First-principles data

formula	system	functional	remark	barrier to permeation (highest point of the easiest path through the glass, relative to the free gas, median over 5 cells) [eV]	barrier to diffusion (highest point of the easiest path through the glass, relative to the lowest site, median over 5 cells) [eV]
SiO$_2$ with an amorphous structure	one HCl molecule	rev-vdW-DF2 on r2SCAN+rVV10 geometries	not checked against measurements; a learned potential made the glass	1.31	1.74